First-principles data

1. ScHfGa6 in P4/mmm, neutral Hf-on-Sc antisite, 32-atom cell: DFT-HSE06 (remark: doubtful) density of states within about 0.4 eV of the Fermi level 0.284 states/eV per atom